Simulation summary

the reaction 4 Zn(C2H5)2(g) + 2 MoOCl3(g) → Mo(s) + MoO2Cl2(g) + 4 Zn(C2H5)Cl(g) + 4 C2H4(g) + 2 H2(g) was studied in ωB97M(2) with measured sublimation enthalpies (remark: the same calculation in ωB97M-V missed its lab check), where its ΔH_rxn(298 K) equals -1.29 eV. the reaction Ir(MeCp)(chd)(g) → Ir(s) + chd(g) + 17/18 cyclo[C(CH2)CHCHCHCH](g) + 1/3 CH4(g) (chd: 1,3-cyclohexadiene) was studied in ωB97M-V with measured sublimation enthalpies (remark: this method missed its lab check), where its ΔH_rxn(298 K) equals 0.72 eV. the reaction Rh(EtCp)(chd)(g) + 13 (CH3)2NNH2(g) → Rh(s) + 13 CH3NCH2(g) + 13 HCN(g) + 43/2 H2(g) (chd: 1,3-cyclohexadiene) was studied in ωB97M-V with measured sublimation enthalpies (remark: this method missed its lab check), where its ΔH_rxn(298 K) equals 17.79 eV. the reaction Ru(Me-amd)2(CO)2(g) + 2 H2(g) → Ru(s) + 2 CH3CHNCH3(g) + C2H2(g) + 2 CO(g) + 2 NH3(g) (Me-amd: N,N'-dimethylacetamidinate) was studied in ωB97M(2) with measured sublimation enthalpies (remark: the same calculation in ωB97M-V missed its lab check), where its ΔH_rxn(298 K) equals 2.94 eV. Within ωB97M-V with measured sublimation enthalpies and rev-vdW-DF2's formation energy of the solid, the reaction NiCp(NO)(g) + Si2H6(g) → NiSi2(s) + CpH(g) + 5/2 H2(g) + NO(g) (remark: this method missed its lab check) is found to have a ΔH_rxn(298 K) of -2.11 eV. the reaction Ti(N(CH3)2)4(g) + 3 Al(CH3)3(g) + 5/2 H2(g) → Al3Ti(s) + 4 CH3NCH2(g) + 9 CH4(g) was studied in ωB97M-V with measured sublimation enthalpies and rev-vdW-DF2's formation energy of the solid (remark: this method missed its lab check), where its ΔH_rxn(298 K) equals -1.20 eV.